First-principles data

## TaC (Fm-3m), Co on Ta's site
RPBE on r2SCAN geometries results
remark: not checked against measurements
Co impurity formation energy, referenced to bulk Co and bulk Ta: 3.24 eV